At the r2SCAN level, MnAlO₄H₂ (Pm, No. 6) shows a magnetic moment per atom of 0.00 μB per atom.
According to r2SCAN, CdTa2O6 (P42/mnm) has a magnetic moment per atom of 0.00 μB per atom.
According to r2SCAN, Ba3SiO5 (I4/mcm) has a magnetic moment per atom of 0.00 μB per atom.
At the r²SCAN+rVV10 level, NaN3 (I4/mcm) shows a magnetic moment per atom of 0.00 μB per atom.
According to r²SCAN+rVV10, CuLu₂TlS₄ (R3m, No. 160) has a magnetic moment per atom of 0.00 μB per atom.
At the PBE level, tellurium trioxide (Pnna, No. 52) shows a magnetic moment per atom of 0.00 μB per atom.
At the r2SCAN level, ZnCr2O2Cl4 (Cm) (remark: the magnetic order is undecided) shows a magnetic moment per atom of 0.67 μB per atom.
According to r²SCAN+U, AgNiF3 (Cmcm) has a magnetic moment per atom of 0.00 μB per atom.
According to r2SCAN, Mn₂LaAs₂ (I4/mmm, No. 139) has a magnetic moment per atom of 0.00 μB per atom.
At the PBE level, LuSI (P4₂/mmc, No. 131) shows a magnetic moment per atom of 0.00 μB per atom.
At the PBE level, Pb₇S₂I₃Br₇ (Pm, No. 6) shows a magnetic moment per atom of 0.00 μB per atom.
At the r²SCAN+rVV10 level, K2SiO3 (Cmcm) shows a magnetic moment per atom of 0.00 μB per atom.
According to HSEsol, AlCsTeS (Ima2, No. 46) has a magnetic moment per atom of 0.00 μB per atom.
According to r2SCAN, radium fluoride (P4/nmm, No. 129) has a magnetic moment per atom of 0.00 μB per atom.
According to PBE, CrVH (P4/nmm, No. 129) has a magnetic moment per atom of 0.00 μB per atom.
Experimentally, CrTe (hexagonal pyrrhotite structure, P63/mmc) has a saturation moment per atom of 1.2 μB (0 K). According to r2SCAN, zincblende chromium monotelluride has a magnetic moment per atom of 2.00 μB per atom.